[DFT-HSE06] Hf2S3Se, neutral S vacancy (VS) (site 3 of 6) in a sheet, 36-atom cell, from the pure elements (remark: doubtful: it includes the strain energy of another functional's geometry): formation enthalpy = 4.16 eV